First-principles data

AFQMC run on ZnH4O2BrCl (space group Cm) finished: atomisation energy per atom = 3.236 eV per atom
AFQMC run on BeB2C2 (space group Pnnm) finished: atomisation energy per atom = 6.096 eV per atom
AFQMC run on SnSi4C5 (space group I-4) finished: atomisation energy per atom = 6.125 eV per atom
AFQMC run on InK2H5 (space group P4/mmm) finished: atomisation energy per atom = 2.090 eV per atom
AFQMC run on SnAl2ZnN4 (space group I-42m) finished: atomisation energy per atom = 4.756 eV per atom
AFQMC run on Al4PAsSb2 (space group Pmm2) finished: atomisation energy per atom = 3.756 eV per atom
AFQMC run on AsSCl (space group P21/m) finished: atomisation energy per atom = 2.849 eV per atom
AFQMC run on zinc-blende BeO finished: atomisation energy per atom = 6.168 eV per atom; vs measured: BeO (P63mc): cohesive energy 1170 kJ/mol (enthalpy of atomization)
AFQMC run on CaSF6 (space group C2) finished: atomisation energy per atom = 3.717 eV per atom
AFQMC run on PbSe2 (space group Pnnm) finished: atomisation energy per atom = 3.157 eV per atom
AFQMC run on H8PNF2 (space group F-43m) finished: atomisation energy per atom = 3.091 eV per atom
AFQMC run on antiperovskite Li3TeH finished: atomisation energy per atom = 2.844 eV per atom